crystal; space group; theory; remark; net magnetic moment [μB per atom]
Li2Mn2OTe2; Cmcm; r²SCAN; -; 0.0
Co3Ni2Cu; P-3m1; r2SCAN+rVV10; the magnetic order is undecided; 1.1
CuBrCl5; P-1; r2SCAN+rVV10; the magnetic order is undecided; 0.1
LiMgAlH6; P-31c; r²SCAN; -; 0.0
HfBr2Cl; Amm2; HSEsol; -; 0.0
Ba2AcBiO6; Fm-3m; r2SCANh; -; 0.0
PbSnO3; R3m; r2SCANh; -; 0.0
ErTi3Bi4; Fmmm; GGA-PBE; 4f moments left out; 0.0
TiI2F2; R3; r2SCAN+rVV10; -; 0.0
CsFeZrF7; Cmcm; r2SCAN+U; the magnetic order is undecided; 0.4
Lu2SnTe4; C2/c; r2SCAN+rVV10; -; 0.0
Li2PtSi3; P63/mmc; r²SCAN; -; 0.0
CaAuPb; Pnma; r²SCAN; -; 0.0
PtRuO4; Cmmm; r²SCAN; -; 0.0
CsVO3; Pbcm; GGA-PBE; -; 0.0
CePtSi; P-6m2; r²SCAN; the magnetic order is undecided; 0.3
Sr2NbN3; C2/c; HSE; -; 0.0
Ni3Bi2Se2; C2/m; GGA-PBE; -; 0.0
CrRh; P4/mmm; GGA-PBE; -; 0.0
Li2CdGeSe4; I-42m; HSEsol; -; 0.0
PuAu2Si2; I4/mmm; r²SCAN; -; 0.0
Li2GaAlS4; I-4; GGA-PBE; -; 0.0
Na6Ni3Sn7O20; P-1; r2SCAN+U; the magnetic order is undecided; 0.1
LiNiCrO4; Imma; r²SCAN; -; 0.1
Fe2GaSi; Fm-3m; r²SCAN; the magnetic order is undecided; 0.0
Ta3W2; I4/mmm; r²SCAN; -; 0.0
Ba3TiS5; I4/mcm; GGA-PBE; -; 0.0
Cu4Hf3O8; R-3m; r²SCAN; -; 0.0
tetragonal beta-Bi2O3; -; r²SCAN; -; 0.0
Ba3Ni4Sb6; C2/m; r2SCAN+rVV10; -; 0.0
Ni12Fe11TiO32; R32; r2SCAN+U; the magnetic order is undecided; 0.1
Fe3Co4Be; Im-3m; GGA-PBE; -; 1.7